DFT results

compound & symmetry & method & density of states within about 0.2 eV of the Fermi level [states/eV per atom] \\
\hline
Zr₂Al₃ & P4/m, No. 83 & r2SCAN+D3(BJ) & 0.483 \\